Simulation summary

Ga3P2As (P3m1, #156)
functional: PBE
E_f: -0.39 eV atom⁻¹